{"compound": "Y4As2PTe", "space_group": "#10", "method": "r2SCAN+rVV10", "Fermi-level DOS including spin-orbit effects [per eV per atom]": 0.21}
{"compound": "Ba4IrGa", "space_group": "#15", "method": "r²SCAN", "Fermi-level DOS including spin-orbit effects [per eV per atom]": 0.43}
{"compound": "Ca3Pa2PuN6", "space_group": "#12", "method": "r²SCAN", "Fermi-level DOS including spin-orbit effects [per eV per atom]": 0.47}
{"compound": "BiHfSe", "space_group": "P3m1", "method": "r2SCAN+rVV10", "Fermi-level DOS including spin-orbit effects [per eV per atom]": 0.45}
{"compound": "Lu3Tl5", "space_group": "#63", "method": "r²SCAN", "Fermi-level DOS including spin-orbit effects [per eV per atom]": 0.49}
{"compound": "Ca3Ga2Sb4", "space_group": "Pnnm", "method": "r2SCAN+rVV10", "Fermi-level DOS including spin-orbit effects [per eV per atom]": 0.02}
{"compound": "Y2RhIrB2N2", "space_group": "#115", "method": "r²SCAN", "Fermi-level DOS including spin-orbit effects [per eV per atom]": 0.19, "SOC-corrected cohesive energy [eV atom⁻¹]": 6.52}
{"compound": "Mg2In5Bi4", "space_group": "#10", "method": "r2SCAN+rVV10", "Fermi-level DOS including spin-orbit effects [per eV per atom]": 0.41}
{"compound": "Pd9Sn2Te", "space_group": "#123", "method": "r²SCAN", "Fermi-level DOS including spin-orbit effects [per eV per atom]": 0.40}
{"compound": "La5Co2Te", "space_group": "I4/mcm", "method": "r²SCAN", "Fermi-level DOS including spin-orbit effects [per eV per atom]": 0.82}
{"compound": "Hf2Sb", "space_group": "#139", "method": "r²SCAN", "Fermi-level DOS including spin-orbit effects [per eV per atom]": 0.50}
{"compound": "La3Pt2Al9", "space_group": "#71", "method": "r²SCAN", "Fermi-level DOS including spin-orbit effects [per eV per atom]": 0.40, "SOC-corrected cohesive energy [eV atom⁻¹]": 4.60}